DFT results

Task: estimate the rSCAN result for CdMgSSe in P3m1 ((11-20)-plane biaxial strain: +1%).
Answer: me* 0.19 m₀

Q: What does RPBE give for HfZrTi2O8 in Pm (-1% uniaxial strain along [001])?
A: The me* is 1.00 m₀.

Q: What does PBEsol give for TaNb2SbO10 in P4mm?
A: The me* is 0.38 m₀.

Q: What does r2SCAN give for ZrCoSb in F-43m (lattice fixed to that of ZrCoBi)?
A: The me* is 1.72 m₀.

Q: What does PBE give for InTaO4 in P-4m2 (at 2 GPa)?
A: The me* is 0.78 m₀.

Task: estimate the rev-vdW-DF2 result for Pb2ScTaO6 in Pmm2.
Answer: me* 0.33 m₀

Q: What does revTPSS give for 2H-SiC in P63mc (-0.8% biaxial strain in the (10-10) plane)?
A: The me* is 0.34 m₀.
Experiment gives unstrained SiC (α, P63mc) an electron mass of 0.6 m_e (averaged effective mass).

Q: What does PBEsol give for TaSbO5 in Amm2 (-2.4% uniaxial strain along [010], other dimensions held)?
A: The me* is 0.49 m₀.